Computed values

tetragonal barium dioxide (001) surface, slab: large by the study of adsorption in HSE06+D4 (starting from r²SCAN's structures) → ΔE_F* (HSE06+D4) 1.176 eV
Ga3IrN20O56 (01-1) surface (P1, #1) by r²SCAN → surface energy per unit area 0.04 J/m^2
IrSnSe (P21/c, #14) by r²SCAN → magnetic moment 0.00 μB/atom
ordered Hf0.25Zr0.75 (P63/mmc, #194) by r²SCAN → G-modulus 47 GPa, E 121 GPa
Mn4Zr3Ge4 (Immm, #71) by r²SCAN → incompressibility 110 GPa
TbSbTe (P4/nmm, #129) by r²SCAN+rVV10 → incompressibility 69 GPa
ordered Ba0.0625Ca0.9375GeO3 (22-1) surface (Cm, #8) by r²SCAN → surface energy per unit area 1.30 J/m^2
D022 Pd3V (I4/mmm, #139) by r²SCAN → E_form -0.28 eV/atom
Zr6C2N (P42/mnm, #136) by r²SCAN+rVV10 → E_form -0.94 eV/atom
BiNi2S (P-6m2, #187) by r²SCAN → V/N 16.3 Å^3/atom
marcasite iron ditelluride (Pnnm, #58) by r²SCAN → magnetic moment 0.00 μB/atom
VY7Lu8O24 (100) surface (P-3m1, #164) by r²SCAN (remark: may be polar) → surface energy per unit area 1.14 J/m^2
Ta3RuS8 (Imm2, #44) by r²SCAN → V/N 19.9 Å^3/atom
Ti8ON3 (C2/m, #12), interstitial hydrogen atom (H_i) by r²SCAN → interstitial hydrogen binding energy 1.01 eV, relaxation volume of one H interstitial 1.8 Å^3, change in total magnetic moment of the cell on adding one H atom 0.00 Bohr magnetons
GaNdTe2 (R-3m, #166) by r²SCAN → G-modulus 23 GPa, E 55 GPa
rhombohedral Bi2Te3 (R-3m) by optB86b-vdW → work function difference ΔΦ between the two faces of a free-standing layer 0.00 eV
boron nitride (BN) (P63/mmc, #194) by r²SCAN+rVV10 → smallest vertical gap to the next band up among states near the conduction band edge 1.89 eV, smallest principal value of the conduction-band effective mass tensor 0.42 m_0, electron effective mass in the heaviest direction 0.81 m_0, abs(Ec↑ − Ec↓) 0.00 eV, splitting between the lowest and next conduction bands at the conduction band minimum 2.15 eV, minimum VB1–VB2 splitting over states near the VBM 0.63 eV
HfZnN2 (010) surface (Pna21, #33) by r²SCAN → surface energy per unit area 1.80 J/m^2
Hf2Ti3C4 (C2/m) by r²SCAN → G-modulus 156 GPa, E 373 GPa
AlZn4 (0001) surface (R-3m, #166) by r²SCAN → WF 4.37 eV
ordered Mg0.5Cd0.5Te (P-4m2, #115), neutral missing cadmium atom (VCd) by r²SCAN+rVV10 → M_tot(with vacancy) − M_tot(pristine) 0.00 Bohr magnetons
μ-Fe7Mo6 (0001) surface by r²SCAN → molecular H2 adsorption energy (DFT, r2SCAN) -0.57 eV
chalcopyrite beryllium silicon nitride (I-42d, #122) by r²SCAN → D_calc 3.25 g/cc, decomposition energy ΔEd (compound minus competing phases) -141 meV atom⁻¹, crystal binding energy relative to isolated atoms 5.91 eV/atom; vs lab value: BeSiN2 (wurtzite, P63mc): density 3.12 g/cm³ (pycnometric)
Cd2SnSiP4 (I-4) by HSE → computed direct band gap 1.96 eV, bandgap calculated with spin–orbit coupling (SOC) 1.95 eV